Computed values

[DFT (PBEsol)] La7Ni16 (I-42m), point defect C_i: binding energy of a single interstitial C atom = 0.14 eV, relaxation volume of one C interstitial = 13.6 Å3, net cell magnetic moment change ΔM for one added C atom = 0.00 μ_B
[r2SCAN meta-GGA] Ti3Pd5In (P4/nmm), point defect C_i: binding energy of a single interstitial C atom = 0.68 eV, relaxation volume of one C interstitial = 8.3 Å3, net cell magnetic moment change ΔM for one added C atom = 0.00 μ_B
[r2SCAN meta-GGA] orthorhombic NiGe (Pnma), interstitial C: binding energy of a single interstitial C atom = -3.35 eV, relaxation volume of one C interstitial = 10.6 Å3, net cell magnetic moment change ΔM for one added C atom = 0.00 μ_B
[r2SCAN meta-GGA] TiFe4Si3 (Im-3m), point defect C_i: binding energy of a single interstitial C atom = -3.65 eV, relaxation volume of one C interstitial = 10.9 Å3, net cell magnetic moment change ΔM for one added C atom = 2 μ_B
[r2SCAN meta-GGA] Y10Rh3Pd27 (I4/m), point defect C_i: binding energy of a single interstitial C atom = 1.01 eV, relaxation volume of one C interstitial = 5.6 Å3, net cell magnetic moment change ΔM for one added C atom = -3.72 μ_B
[DFT-LDA] Zr6Pd16Al7 (Fm-3m), point defect C_i: binding energy of a single interstitial C atom = 1.54 eV, relaxation volume of one C interstitial = -0.6 Å3, net cell magnetic moment change ΔM for one added C atom = 0.00 μ_B
[r2SCAN meta-GGA] Ta6Pd16Si7 (Fm-3m), point defect C_i: binding energy of a single interstitial C atom = 2.90 eV, relaxation volume of one C interstitial = 0.2 Å3, net cell magnetic moment change ΔM for one added C atom = 0.00 μ_B
[r2SCAN meta-GGA] G-phase Zr6Pd16Si7, point defect C_i: binding energy of a single interstitial C atom = -1.72 eV, relaxation volume of one C interstitial = 7.4 Å3, net cell magnetic moment change ΔM for one added C atom = 0.00 μ_B
[r2SCAN meta-GGA] G-phase Hf6Pd16Si7, point defect C_i: binding energy of a single interstitial C atom = 1.81 eV, relaxation volume of one C interstitial = -0.2 Å3, net cell magnetic moment change ΔM for one added C atom = 0.00 μ_B
[r2SCAN meta-GGA] L21 Fe2TaAl, point defect C_i (remark: may include the filling of a band): binding energy of a single interstitial C atom = -2.62 eV
[r2SCAN meta-GGA] Tb2MgNi9Ga3B3 (R-3m), point defect C_i (remark: in a cell of 36 atoms): binding energy of a single interstitial C atom = -2.20 eV, relaxation volume of one C interstitial = 8.8 Å3
[r2SCAN meta-GGA] Ni3Ge2 (Cmcm), interstitial C: binding energy of a single interstitial C atom = -2.53 eV, relaxation volume of one C interstitial = 10.0 Å3, net cell magnetic moment change ΔM for one added C atom = 0.00 μ_B
[r2SCAN meta-GGA] ordered Hf0.8Zr0.2Ni3 (P4/mmm), point defect C_i: binding energy of a single interstitial C atom = -1.11 eV, relaxation volume of one C interstitial = 5.4 Å3, net cell magnetic moment change ΔM for one added C atom = 0.00 μ_B
[r2SCAN meta-GGA] Tm6Ni13Zn3 (R-3m), point defect C_i (remark: 4f moments left out): binding energy of a single interstitial C atom = 0.97 eV, relaxation volume of one C interstitial = -3.8 Å3, net cell magnetic moment change ΔM for one added C atom = -0.30 μ_B
[DFT-LDA] Hf6Pd16Al7 (Fm-3m), point defect C_i: binding energy of a single interstitial C atom = 1.59 eV, relaxation volume of one C interstitial = -0.3 Å3, net cell magnetic moment change ΔM for one added C atom = 0.00 μ_B
[r2SCAN meta-GGA] Mg4Ru3Pt9 (Pm-3m), interstitial C: binding energy of a single interstitial C atom = 0.48 eV, relaxation volume of one C interstitial = 4.9 Å3, net cell magnetic moment change ΔM for one added C atom = 5.18 μ_B